First-principles data

According to r2SCAN meta-GGA, O vacancy with added H near the amorphous HfO2/amorphous InGaZn4O7 interface (0.6 Å into the amorphous InGaZn4O7 from interface 1) (remark: one site in one model; not checked against measurements) has a binding energy of H relative to a free H atom (positive if bound), charge state +1 before and after binding of 3.38 eV.

According to HSE06 hybrid DFT, Hf_Ga-H complex near the a-HfO2/a-InGa3Zn2O8 interface (2.8 Å into the amorphous InGa3Zn2O8 from interface 1) (remark: one site in one model; includes a wider rearrangement of the stack; not checked against measurements) has a H binding energy with EF at the valence band edge of a-InGa3Zn2O8 (free-atom reference, positive = bound) of 5.88 eV, a H binding energy with EF at midgap of a-InGa3Zn2O8 (free-atom reference, positive = bound) of 4.45 eV and a H binding energy with EF at the conduction band edge of a-InGa3Zn2O8 (free-atom reference, positive = bound) of 3.02 eV.

According to r2SCAN meta-GGA, V_O–H complex near the a-SiO2/a-InGaZnO4 interface, model 2 (6.6 Å into the amorphous InGaZnO4 from interface 1) (remark: one site in one model; a nearby site is lower; a lower state of another sort isn't counted; a lower structure may be missing; the passivant doesn't stay bonded at the defect; includes a wider rearrangement of the stack; its depth differs with its charge; not checked against measurements) has a H binding energy with EF at the valence band edge of a-InGaZnO4 (free-atom reference, positive = bound) of 6.10 eV and a H binding energy with EF at midgap of a-InGaZnO4 (free-atom reference, positive = bound) of 5.34 eV.

At the HSE06 hybrid DFT level, O vacancy with added H near the amorphous Al2O3/amorphous InGaZn4O7 interface (1.0 Å into the amorphous InGaZn4O7 from interface 1) (remark: one site in one model; a lower structure may be missing; the passivant doesn't stay bonded at the defect; includes a wider rearrangement of the stack; its depth differs with its charge; not checked against measurements) shows a H binding energy with EF at the valence band edge of a-InGaZn4O7 (free-atom reference, positive = bound) of 4.70 eV and a H binding energy with EF at midgap of a-InGaZn4O7 (free-atom reference, positive = bound) of 3.46 eV.

At the HISS level, O vacancy with added H near the amorphous Al2O3/amorphous InGaZnO4 interface (2.0 Å into the amorphous Al2O3 from interface 2) (remark: one site in one model; a lower structure may be missing; the passivant doesn't stay bonded at the defect; a nearby site is lower; a lower state of another sort isn't counted; includes a wider rearrangement of the stack; not checked against measurements) shows a H binding energy with EF at the valence band edge of a-InGaZnO4 (free-atom reference, positive = bound) of 5.90 eV, a H binding energy with EF at midgap of a-InGaZnO4 (free-atom reference, positive = bound) of 4.13 eV and a H binding energy with EF at the conduction band edge of a-InGaZnO4 (free-atom reference, positive = bound) of 2.35 eV.